When a regular Ge-Ge bond with added N near the interface of GeO2 on Ge(001) (1.1 Å into the Ge from interface 1) is calculated with DFT (r2SCAN) (remark: one site in one model; the defect moves or rebonds away from this site; a nearby site is lower; a lower state of another sort isn't counted; includes a wider rearrangement of the stack; the same calculation in HSE06 missed its lab check), the (+1/-1) charge transition level above the Ge VBM is 0.18 eV.